Simulation summary

formula; space group; functional; result
Rb2Zn3F8; C2/m; r2SCAN meta-GGA; "effective mass of holes in the c direction 3.6 m0; m_h* (∥ b) 7.7 m0"
Li2Mg5H12 (lithium magnesium hydride); C2/m; r2SCAN meta-GGA; "m_h* (∥ b) 0.89 m0; m* of holes at 3° from the normal to (100) 1.1 m0; m* of holes at 3° from the c-axis 1.8 m0"
Cs2CuPuI6 (cesium copper plutonium iodide); C2/m; r2SCAN+rVV10; "effective mass of holes in the c direction 6.5 m0; m_h* (∥ b) 14 m0"
CuNi9O10 (copper nickel oxide); P-1; r2SCAN+U; "effective mass of holes at 3° to the b-axis 3.5 m0; hole eff. mass (19° from ab-plane normal) 25 m0; hole band mass in a direction inclined at 22° to [100] 36 m0"
CaIn2O4 (calcium indium oxide); Cmcm; r2SCAN meta-GGA; "effective mass of holes in the c direction 0.96 m0; hole mass along the a-axis 7.0 m0; m_h* (∥ b) 12 m0"
NaCr2ThO8 (sodium chromium thorium oxide); I-4m2; r2SCAN+U; "in-plane (ab) hole effective mass 6.4 m0; effective mass of holes in the c direction 45 m0"
FeO24P6W3; P1; r2SCAN+U; "hole effective mass at 20° from the normal to the ac plane 9.2 m0; hole band mass in a direction inclined at 19° to [100] 20 m0; hole eff. mass (22° from ab-plane normal) 24 m0"
Ba2OS; R-3m; r2SCAN+rVV10; "in-plane (ab) hole effective mass 1.0 m0; effective mass of holes in the c direction 1.6 m0"
La4Al6O15; C2/c; r2SCAN meta-GGA; "hole effective mass along a direction 7° from [10−1] 7.5 m0; hole effective mass along a direction 20° from [101] 13 m0"
LiSrAlSb2 (lithium strontium aluminum antimonide); P3m1; r2SCAN+rVV10; "in-plane (ab) hole effective mass 0.33 m0; effective mass of holes in the c direction 0.66 m0"
BrCa2FO; C2/m; r2SCAN meta-GGA; "m_h* (∥ b) 4.7 m0; hole band mass in a direction inclined at 10° to [100] 9.5 m0; hole eff. mass (10° from ab-plane normal) 46 m0"
C28H18N4O8Zn2; P-1; r2SCAN+rVV10; "hole effective mass along b* 8.8 m0; m* of holes at 8° from the c-axis 13 m0; m* of holes at 12° from the normal to (100) 23 m0"
MgZnSnO4; Imma; r2SCAN meta-GGA; "hole mass along the a-axis 1.0 m0; effective mass of holes in the c direction 5.1 m0; m_h* (∥ b) 12 m0"
Cm2GeMoO8; I-4; r2SCAN meta-GGA; "in-plane (ab) hole effective mass 9.3 m0; effective mass of holes in the c direction 10 m0"
Na3Tb3ZrS8 (sodium terbium zirconium sulfide); R-3m; r2SCAN meta-GGA; "in-plane (ab) hole effective mass 0.74 m0; effective mass of holes in the c direction 3.0 m0"
C4H12Cl4FeN; Pma2; r2SCAN+rVV10; effective mass of holes in the c direction 1.7 m0
KNaMgTe2 (potassium sodium magnesium telluride); I-4m2; r2SCAN+rVV10; "in-plane (ab) hole effective mass 1.7 m0; effective mass of holes in the c direction 0.38 m0"
C12H14N2O4S; Pc; r2SCAN+rVV10; "m_h* (∥ b) 1.7 m0; m* of holes at 5° from the c-axis 34 m0"
ordered Ba0.8Ca0.2ZrO3; P4/mmm; r2SCAN meta-GGA; "in-plane (ab) hole effective mass 2.0 m0; effective mass of holes in the c direction 7.8 m0"
C17H12ClNO; P-1; r2SCAN+rVV10; "hole effective mass along a direction 10° from [110] 7.0 m0; m* of holes at 19° from the c-axis 14 m0; hole effective mass along a direction 29° from [1−10] 23 m0"
HgNpSnI6; P312; r2SCAN+rVV10; "in-plane (ab) hole effective mass 1.3 m0; effective mass of holes in the c direction 1.6 m0"
H2IKSe; Pmma; r2SCAN+rVV10; "effective mass of holes in the c direction 0.64 m0; m_h* (∥ b) 1.3 m0; hole mass along the a-axis 9.9 m0"
C3H5N3O2; Pna21; r2SCAN+rVV10; "m_h* (∥ b) 3.5 m0; effective mass of holes in the c direction 5.2 m0"
K2RuW3O12 (potassium ruthenium tungsten oxide); R-3m; r2SCAN meta-GGA; "in-plane (ab) hole effective mass 5.3 m0; effective mass of holes in the c direction 2.6 m0"
Ag4AuBr5 (silver gold bromide); R3m; r2SCAN+rVV10; in-plane (ab) hole effective mass 0.42 m0
Br2Cl2PdRb2; Cmmm; r2SCAN+rVV10; "effective mass of holes in the c direction 1.9 m0; hole mass along the a-axis 29 m0; m_h* (∥ b) 33 m0"
BaPd2Se4; P21/m; r2SCAN+rVV10; "hole mass along the a-axis 0.83 m0; m_h* (∥ b) 1.1 m0; effective mass of holes along c* 4.1 m0"
CuMg2Nb2O8; C2/c; r2SCAN meta-GGA; "m_h* (∥ b) 9.5 m0; m* of holes at 2° from the c-axis 9.6 m0"
Ra2Ca2Bi2O; I4/mmm; r2SCAN+rVV10; "in-plane (ab) hole effective mass 0.19 m0; effective mass of holes in the c direction 2.1 m0"
Co2O4Si; Pnma; r2SCAN+U; "m_h* (∥ b) 10 m0; effective mass of holes in the c direction 16 m0; hole mass along the a-axis 25 m0"
Cm2O2(SO4); C2/c; r2SCAN meta-GGA; "effective mass of holes in the c direction 2.5 m0; m_h* (∥ b) 3.1 m0"
Rb2AgAuBr6 (rubidium silver gold bromide); I4/mmm; r2SCAN+rVV10; "in-plane (ab) hole effective mass 0.30 m0; effective mass of holes in the c direction 0.42 m0"